Q: What does PBE give for a neutral Bi vacancy (V_Bi) in half-Heusler MgCuBi (24-atom cell, chemical potentials of the pure elements) (remark: doubtful: it includes the strain energy of another functional's geometry)?
A: The formation energy is 2.02 eV.

Task: estimate the MACE-MPA-0 (machine-learned potential) result for a neutral Se antisite on the S site (Se_S) in a sheet of MoSSe (36-atom cell, chemical potentials of the pure elements).
Answer: formation energy 0.26 eV